Calculated properties

Compound & Symmetry & Case & observed & Theory & Remark & Energy of formation [eV/atom] \\
\hline
Li$_{2}$CdSiTe$_{4}$ & No. 82 & - & - & r²SCAN & - & -0.6 \\
WTaSi2 & Pmc21 & - & - & PBEsol & - & -0.3 \\
Sn$_{2}$PbSi & No. 156 & - & - & PBE & - & 0.2 \\
CsAg2In2As3 & P-4m2 & - & - & PW91 & doubtful: it includes the strain energy of another functional's geometry & -0.2 \\
K3BiSbCl9 & P3m1 & - & - & PBEsol & doubtful: it includes the strain energy of another functional's geometry & -1.4 \\
Al$_{4}$C$_{2}$Ge & No. 160 & - & - & LDA & doubtful: it includes the strain energy of another functional's geometry & 0.1 \\
Mo$_{3}$VS$_{5}$Se$_{3}$ & No. 156 & - & - & optB86b-vdW & doubtful: it includes the strain energy of another functional's geometry & -0.9 \\
Zr$_{3}$AlC$_{2}$ MAX phase & No. 194 & - & - & r²SCAN & - & -0.9 \\
scheelite HfGeO$_{4}$ & - & - & - & PW91 & doubtful: it includes the strain energy of another functional's geometry & -2.7 \\
CdIn$_{2}$Se$_{2}$Te$_{2}$ & No. 5 & - & - & LDA & - & -0.4 \\
GeSi$_{3}$O$_{8}$ & No. 12 & - & - & r²SCAN & - & -2.6 \\
δ2-MoN & - & - & MoN (phase not stated): formation enthalpy = -17 kcal/mol & optB88-vdW & doubtful: it includes the strain energy of another functional's geometry & -0.3 \\
CsCo$_{2}$NbO$_{6}$ & No. 31 & - & - & PBE+U & - & -1.9 \\
Hf3NbTi2C6 & C2/m & - & - & PBE & - & -0.9 \\
BaK$_{2}$S$_{2}$ & No. 164 & - & - & PBE & - & -1.4 \\
SnHg$_{2}$SeTe$_{2}$ & No. 156 & - & - & rev-vdW-DF2 & - & -0.2 \\
CrMnB$_{8}$ & No. 12 & - & - & PBE & - & -0.3 \\
Li2AgF4 & Cmmm & - & - & PBE & - & -2.1 \\
SnGeSe$_{2}$ & No. 160 & - & - & rev-vdW-DF2 & - & -0.4 \\
W$_{2}$SSe$_{3}$ & No. 164 & P$\bar{3}$m1 ordering, 5% unlike pairs & - & PET-OMat-S (machine-learned potential) & doubtful: it includes the strain energy of another functional's geometry & -0.6 \\
Na$_{2}$MnCoAs$_{2}$ & No. 115 & - & - & PBE & doubtful & -0.4 \\
CuTaO$_{3}$ & No. 63 & - & - & MACE-MPA-0 (machine-learned potential) & - & -2.1 \\
BeCd3Se2Te2 & P3m1 & - & - & PBE+D3 & doubtful: it includes the strain energy of another functional's geometry & -0.4 \\
HgAl$_{2}$S$_{4}$ & No. 82 & - & - & PBEsol & - & -0.9 \\